Computed values

Task: estimate the PBEsol result for orthorhombic CsRbLi4AsP in Pmm2, No. 25.
Answer: isotropic shear modulus μ (Hill approximation) 12.34 GPa, E_Hill 30.96 GPa, maximum phonon frequency at Γ (simulation cell) 455.0 cm-1, E_mix (ref. CsRbLi4As2 and CsRbLi4P2, both Pmm2) 1.889 meV/atom, ν_VRH 0.254 and longitudinal wave speed cL in a polycrystal 3.558 km s⁻¹

Q: What does MACE-MPA-0 (machine-learned potential) give for Ta5Mo3 in Im-3m?
A: The isotropic shear modulus μ (Hill approximation) is 60.71 GPa, the E_Hill is 168.4 GPa, the single-crystal elastic constant C11 is 394.0 GPa, the single-crystal elastic constant C12 is 173.8 GPa, the single-crystal elastic constant C44 is 39.83 GPa and the ν_VRH is 0.387.

Task: estimate the MACE-MPA-0 (machine-learned potential) result for hexagonal Ti2AgCuAl2 in P-6m2, No. 187.
Answer: isotropic shear modulus μ (Hill approximation) 57.21 GPa, E_Hill 145.2 GPa, single-crystal elastic constant C11 223.9 GPa, single-crystal elastic constant C12 87.42 GPa, single-crystal elastic constant C13 59.87 GPa and single-crystal elastic constant C33 127.9 GPa

Q: What does PBEsol give for tetragonal CdHg4Se2Te3 in I-4m2, No. 119?
A: The isotropic shear modulus μ (Hill approximation) is 13.50 GPa, the E_Hill is 36.82 GPa, the single-crystal elastic constant C11 is 69.56 GPa, the single-crystal elastic constant C12 is 27.30 GPa, the single-crystal elastic constant C13 is 39.52 GPa and the single-crystal elastic constant C33 is 53.48 GPa.

Q: What does MACE-MPA-0 (machine-learned potential) give for orthorhombic Ti3Mg5 in Pmmm, No. 47?
A: The isotropic shear modulus μ (Hill approximation) is 23.29 GPa, the E_Hill is 61.79 GPa, the ν_VRH is 0.326, the longitudinal wave speed cL in a polycrystal is 5.736 km s⁻¹, the polycrystalline shear wave velocity is 2.913 km s⁻¹ and the elastic-constant Debye temperature TD is 357.8 K.

Task: estimate the PET-MAD-S 1.6 (machine-learned potential) result for orthorhombic Nb6Mo5W in Imm2, No. 44.
Answer: isotropic shear modulus μ (Hill approximation) 50.58 GPa, E_Hill 136.2 GPa, maximum phonon frequency at Γ (simulation cell) 206.8 cm-1, E_mix (ref. NbW and NbMo, both Fd-3m) 1.342 meV/atom, ν_VRH 0.347 and longitudinal wave speed cL in a polycrystal 4.630 km s⁻¹

Task: estimate the MACE-MPA-0 (machine-learned potential) result for orthorhombic Mo3Rh in Immm, No. 71.
Answer: isotropic shear modulus μ (Hill approximation) 59.15 GPa, E_Hill 165.4 GPa, ν_VRH 0.398, longitudinal wave speed cL in a polycrystal 5.750 km s⁻¹, polycrystalline shear wave velocity 2.367 km s⁻¹ and elastic-constant Debye temperature TD 320.8 K

Q: What does PBEsol give for monoclinic MgCu2SnTe3Se in Cm, No. 8?
A: The isotropic shear modulus μ (Hill approximation) is 18.37 GPa, the E_Hill is 49.25 GPa, the ν_VRH is 0.340, the longitudinal wave speed cL in a polycrystal is 3.726 km s⁻¹, the polycrystalline shear wave velocity is 1.833 km s⁻¹ and the elastic-constant Debye temperature TD is 202.3 K.

Q: What does LDA give for rhombohedral ZnHfN2 in R-3m, No. 166?
A: The isotropic shear modulus μ (Hill approximation) is 82.79 GPa, the E_Hill is 222.3 GPa, the single-crystal elastic constant C11 is 494.3 GPa, the single-crystal elastic constant C12 is 150.9 GPa and the single-crystal elastic constant C13 is 123.0 GPa.

Q: What does PET-OMat-S (machine-learned potential) give for CaZnLaAg in P4mm?
A: The isotropic shear modulus μ (Hill approximation) is 19.68 GPa, the E_Hill is 50.11 GPa, the single-crystal elastic constant C11 is 54.05 GPa, the single-crystal elastic constant C12 is 28.60 GPa, the single-crystal elastic constant C13 is 26.37 GPa and the single-crystal elastic constant C33 is 60.40 GPa.

Q: What does PBEsol give for monoclinic Sc5GaN6 in Cm, No. 8?
A: The isotropic shear modulus μ (Hill approximation) is 45.41 GPa, the E_Hill is 123.9 GPa, the maximum phonon frequency at Γ (simulation cell) is 609.3 cm-1, the E_mix (ref. GaN and ScN, both F-43m) is 36.83 meV/atom, the ν_VRH is 0.364 and the longitudinal wave speed cL in a polycrystal is 7.462 km s⁻¹.

Q: What does PET-MAD-S 1.6+D3(BJ) (machine-learned potential) give for orthorhombic YTeBr in Pmmn, No. 59?
A: The isotropic shear modulus μ (Hill approximation) is 11.62 GPa, the E_Hill is 29.84 GPa and the ν_VRH is 0.284.

Task: estimate the PET-MAD-S 1.6 (machine-learned potential) result for orthorhombic CsRbCaFI3 in Imm2, No. 44.
Answer: isotropic shear modulus μ (Hill approximation) 8.05 GPa, E_Hill 20.89 GPa, ν_VRH 0.298, longitudinal wave speed cL in a polycrystal 2.676 km s⁻¹, polycrystalline shear wave velocity 1.435 km s⁻¹ and elastic-constant Debye temperature TD 139.6 K

Q: What does MACE-MPA-0 (machine-learned potential) give for rhombohedral Y2TeH4 in R-3m, No. 166?
A: The isotropic shear modulus μ (Hill approximation) is 52.44 GPa, the E_Hill is 127.7 GPa, the single-crystal elastic constant C11 is 161.1 GPa, the single-crystal elastic constant C12 is 40.63 GPa, the single-crystal elastic constant C13 is 27.33 GPa and the single-crystal elastic constant C33 is 166.6 GPa.

Task: estimate the MACE-MPA-0 (machine-learned potential) result for CaNi2PtAl2 in Cmmm.
Answer: isotropic shear modulus μ (Hill approximation) 60.05 GPa, E_Hill 150.6 GPa, maximum phonon frequency at Γ (simulation cell) 327.5 cm-1, E_mix (ref. CaNi3Al2 and CaPt3Al2, both P6/mmm) -45.98 meV/atom, ν_VRH 0.254 and longitudinal wave speed cL in a polycrystal 5.114 km s⁻¹

Task: estimate the MACE-MPA-0 (machine-learned potential) result for orthorhombic MoWIrNi in Fmmm, No. 69.
Answer: isotropic shear modulus μ (Hill approximation) 121.2 GPa, E_Hill 319.7 GPa, maximum phonon frequency at Γ (simulation cell) 195.4 cm-1, E_mix (ref. Mo2IrNi and W2IrNi, both Pmmm) 1.172 meV/atom, ν_VRH 0.318 and longitudinal wave speed cL in a polycrystal 5.404 km s⁻¹

Q: What does MACE-MPA-0 (machine-learned potential) give for Rh4Pt in I4/m?
A: The isotropic shear modulus μ (Hill approximation) is 132.8 GPa, the E_Hill is 343.8 GPa, the single-crystal elastic constant C11 is 429.7 GPa, the single-crystal elastic constant C12 is 189.1 GPa, the single-crystal elastic constant C13 is 215.8 GPa and the single-crystal elastic constant C33 is 407.8 GPa.

Q: What does SevenNet-0 (machine-learned potential) give for rhombohedral K3RbCdAs2 in R3m, No. 160?
A: The isotropic shear modulus μ (Hill approximation) is 6.16 GPa, the E_Hill is 15.83 GPa, the single-crystal elastic constant C11 is 21.44 GPa, the single-crystal elastic constant C12 is 8.07 GPa, the single-crystal elastic constant C13 is 7.37 GPa and the single-crystal elastic constant C33 is 22.31 GPa.

Task: estimate the PBEsol result for orthorhombic MgHg3STe3 in Amm2, No. 38.
Answer: isotropic shear modulus μ (Hill approximation) 12.80 GPa, E_Hill 34.92 GPa, ν_VRH 0.364, longitudinal wave speed cL in a polycrystal 2.968 km s⁻¹, polycrystalline shear wave velocity 1.371 km s⁻¹ and elastic-constant Debye temperature TD 145.2 K

Task: estimate the PET-OMat-S+D3(BJ) (machine-learned potential) result for monoclinic Ga2AlTe3 in C2/m, No. 12.
Answer: isotropic shear modulus μ (Hill approximation) 14.51 GPa, E_Hill 36.25 GPa and ν_VRH 0.249

Q: What does PET-MAD-S 1.6 (machine-learned potential) give for monoclinic HfTi2Te3H6 in Cm, No. 8?
A: The isotropic shear modulus μ (Hill approximation) is 34.27 GPa, the E_Hill is 88.41 GPa, the maximum phonon frequency at Γ (simulation cell) is 1334 cm-1, the E_mix (ref. HfTeH2 and TiTeH2, both R3m) is 2.525 meV/atom, the ν_VRH is 0.290 and the longitudinal wave speed cL in a polycrystal is 4.061 km s⁻¹.

In the lab, Fe (Im-3m) at ambient pressure shows a Young's modulus of 211.4 GPa (293 K, soft) and a Poisson's ratio of 0.293 (293 K, soft). In the lab, Fe (α bcc, Im-3m) at ambient pressure shows a shear modulus of 82 GPa.
Task: estimate the PET-OMAD-S (machine-learned potential) result for cubic Fe in Fm-3m, No. 225 (at 7.5 GPa).
Answer: isotropic shear modulus μ (Hill approximation) 216.8 GPa, E_Hill 535.7 GPa, single-crystal elastic constant C11 546.8 GPa, single-crystal elastic constant C12 233.3 GPa, single-crystal elastic constant C44 269.3 GPa and ν_VRH 0.236

Task: estimate the PET-OMat-S (machine-learned potential) result for PbGeSi6 in Amm2.
Answer: isotropic shear modulus μ (Hill approximation) 41.20 GPa, E_Hill 103.0 GPa, ν_VRH 0.250, longitudinal wave speed cL in a polycrystal 5.525 km s⁻¹, polycrystalline shear wave velocity 3.190 km s⁻¹ and elastic-constant Debye temperature TD 370.8 K

Task: estimate the SevenNet-l3i5 (machine-learned potential) result for tetragonal HfNi2Si3 in P-4m2, No. 115.
Answer: isotropic shear modulus μ (Hill approximation) 34.17 GPa, E_Hill 95.59 GPa, single-crystal elastic constant C11 211.9 GPa, single-crystal elastic constant C12 143.4 GPa, single-crystal elastic constant C13 130.8 GPa and single-crystal elastic constant C33 188.0 GPa

Task: estimate the PET-MAD-S 1.6 (machine-learned potential) result for monoclinic Tl2Sn2S3 in C2/m, No. 12.
Answer: isotropic shear modulus μ (Hill approximation) 13.84 GPa, E_Hill 35.04 GPa, maximum phonon frequency at Γ (simulation cell) 260.7 cm-1, ν_VRH 0.266, longitudinal wave speed cL in a polycrystal 2.596 km s⁻¹ and polycrystalline shear wave velocity 1.467 km s⁻¹

Task: estimate the PET-OMat-S (machine-learned potential) result for rhombohedral TaZrCrMo3 in R3m, No. 160.
Answer: isotropic shear modulus μ (Hill approximation) 57.04 GPa, E_Hill 156.6 GPa, single-crystal elastic constant C11 299.1 GPa, single-crystal elastic constant C12 180.1 GPa, single-crystal elastic constant C13 155.4 GPa and single-crystal elastic constant C33 275.4 GPa

Task: estimate the revPBE0 result for orthorhombic ordered Mg0.5Zn0.5Se in Pna21, No. 33.
Answer: isotropic shear modulus μ (Hill approximation) 21.39 GPa, E_Hill 56.53 GPa, maximum phonon frequency at Γ (simulation cell) 291.5 cm-1, ν_VRH 0.321, longitudinal wave speed cL in a polycrystal 4.462 km s⁻¹ and polycrystalline shear wave velocity 2.291 km s⁻¹

Q: What does PBEsol give for rhombohedral Y2CS in R3m, No. 160?
A: The isotropic shear modulus μ (Hill approximation) is 65.98 GPa, the E_Hill is 165.2 GPa, the single-crystal elastic constant C11 is 203.9 GPa, the single-crystal elastic constant C12 is 69.69 GPa and the single-crystal elastic constant C13 is 51.81 GPa.

Q: What does MACE-MPA-0 (machine-learned potential) give for hexagonal Sr3ZnGa3Si2 in P-62m, No. 189?
A: The isotropic shear modulus μ (Hill approximation) is 20.10 GPa, the E_Hill is 51.78 GPa, the single-crystal elastic constant C11 is 59.43 GPa, the single-crystal elastic constant C12 is 34.59 GPa, the single-crystal elastic constant C13 is 22.34 GPa and the single-crystal elastic constant C33 is 91.21 GPa.

Q: What does PET-OMat-S (machine-learned potential) give for cubic Pt6AuBi in Fm-3m, No. 225?
A: The isotropic shear modulus μ (Hill approximation) is 24.24 GPa, the E_Hill is 69.64 GPa, the single-crystal elastic constant C11 is 197.2 GPa, the single-crystal elastic constant C12 is 176.1 GPa, the single-crystal elastic constant C44 is 41.80 GPa and the ν_VRH is 0.437.

Task: estimate the PET-OMAD-S (machine-learned potential) result for cubic TiVW2 in F-43m, No. 216.
Answer: isotropic shear modulus μ (Hill approximation) 50.29 GPa, E_Hill 139.5 GPa, single-crystal elastic constant C11 274.4 GPa, single-crystal elastic constant C12 171.5 GPa, single-crystal elastic constant C44 49.52 GPa and ν_VRH 0.387

Task: estimate the PBEsol result for trigonal Hg2Mg4SeTe5 in P3m1, No. 156.
Answer: isotropic shear modulus μ (Hill approximation) 11.44 GPa, E_Hill 31.25 GPa, single-crystal elastic constant C11 55.03 GPa, single-crystal elastic constant C12 33.46 GPa, single-crystal elastic constant C13 27.42 GPa and single-crystal elastic constant C33 63.03 GPa